At the r2SCAN level, Ba2YS3 (C2/m, no. 12) shows a cell volume per atom of 28.1 Å^3/atom.

At the PBEsol level, a neutral interstitial H atom (H_i) in PbCd5S2Se4 (Cm, no. 8) (vs. pure elements, 36 atoms/cell) shows a defect formation enthalpy ΔH_f of 1.11 eV.

According to r²SCAN+D3(BJ), a free-standing 2D crystal of MgSc2Br6 (C2/m, no. 12) (1 ML) has a nearest-neighbor distance averaged over all atoms of 2.673 Å, a distance between the outermost atomic planes of 3.518 Å, a unit cell dimension a of 3.756 Å and a lattice parameter b of 19.82 Å.

According to PBEsol, Pb3SnS4 (010) (P2_1/m, no. 11) (4.1 Å slab) has a calculated direct band gap of 1.593 eV.

At the HISS level, MnCuIn2 (P4/mmm, no. 123) (remark: doubtful: it relaxed to a cell whose proportions differ from the given one's by over 8%) shows a calculated band gap of 0.00 eV.

At the vdW-DF2 level, a Ca-on-Rb substitution (Ca_Rb) in RbKCuAs (P2_1/m, no. 11) (1-in-8 replacement) (remark: doubtful: it includes the strain energy of another functional's geometry) shows a substitutional energy of 0.81 eV.

According to HSE06, Ba2PtSi (11-20) (R3m, no. 160) (4.3 Å slab) (remark: doubtful) has a DOS within ~0.2 eV of E_F of 0.657 states/eV per atom.

According to PET-OMat-S (machine-learned potential), Au3In3S3Te2Se (Cm) has a highest phonon frequency at q = 0 for the cell used in the calculation of 211.0 1/cm and a mixing enthalpy with respect to R3m AuInSTe and R3m AuInSSe of 0.465 meV per atom.

At the BLYP level, Ti5Re3 (Pmm2, no. 25) shows a DOS within ~0.4 eV of E_F of 1.225 states/eV per atom.

According to AM05, a Pd-on-Co substitution (Pd_Co) (next to 6 Co, 1 Ga and 6 Ge) in Co4GaGe3 (R3, no. 146) (1-in-16 replacement) has a DOS within ~0.4 eV of E_F of 0.724 states/eV per atom, a spin polarization around the Fermi energy of -15.46 %, a total magnetization of the cell of 2.487 μ_B and a maximum site-projected spin moment of 0.194 μ_B.

According to mBEEF, a neutral Se-on-Tl antisite defect (Se_Tl) (8-fold site) in Tl2SiSe3 (P-1, no. 2) (36-atom simulation cell) (remark: doubtful) has a total magnetization of the cell of 0.999 μ_B and a maximum site-projected spin moment of 0.284 μ_B.

At the r2SCAN level, Au4In2SnSb (100) (I4/mmm, no. 139) (11.2 Å slab) shows a calculated band gap of 0.00 eV.

According to r2SCAN, Rb2MoWCl12 (R-3m, no. 166) (remark: doubtful: the smearing may have much effect on the result) has a maximum site-projected spin moment of 1.126 μ_B.

At the MN15 level, Cu2CaSiTe4 (Fmm2, no. 42) shows a calculated band gap of 3.16 eV.

According to HSE06+D3(BJ), HfPt2S2Se4 (P3m1, no. 156) has a calculated largest energy gap near the Fermi level of 0.706 eV and a calculated highest occupied to lowest unoccupied eigenvalue gap of 0.706 eV.

According to r2SCAN, a Nb-on-Hf substitution (Nb_Hf) in Hf2Si (I4/mcm, no. 140) (6.25% Nb-doped) has a unit cell dimension a of 6.528 Å, a unit-cell edge length c of 5.168 Å, an average distance from the impurity site to the 15 nearest atoms of 3.142 Å and an atomic volume change ΔΩ/Ω_0 of -0.942 %.